Calculated properties

Formula	Symmetry	Method	Remark	DOS at E_F with SOC [per eV per atom]
FeIrCuGa	F-43m	DFT (r2SCAN)	-	0.46
La2Pt4GaAs3	P-4m2	DFT (r2SCAN)	-	0.39
SnCu6Mn	No. 38	DFT (r2SCAN)	-	0.29
Pt3Ba2SbO12	No. 166	DFT (r2SCAN)	-	0.36
ReSmRa2O6	No. 225	DFT (r2SCAN)	4f levels left out	0.34
PdZr2Hf	No. 123	DFT (r2SCAN)	-	0.85
OsCuKBr6	No. 149	r2SCAN+rVV10	-	0.35
Bi2La5O12	No. 12	DFT (r2SCAN)	-	0.12
AmLi3As2	No. 164	DFT (r2SCAN)	-	0.47
Ni2Sc6Sb	No. 71	DFT (r2SCAN)	-	0.76
GaGeTe3	No. 36	r2SCAN+rVV10	-	0.44
Sn3NbLa	No. 194	DFT (r2SCAN)	-	0.33